First-principles data

formula & space group & case & functional & result & observed \\
\hline
rhombohedral Co2AgCu(11-20) slab & No. 166 & 5.2 Å thick & EAM (force field) & specific surface energy 1.55 J/m2 & - \\
SiO2 & Cmc21 & neutral Ar interstitial, 24-atom cell & HSE06 & theoretical largest gap near EF 7.479 eV; theoretical energy gap between occupied and unoccupied states 7.479 eV & undoped SiO2 (α-quartz, P3121): band gap 8.9 eV \\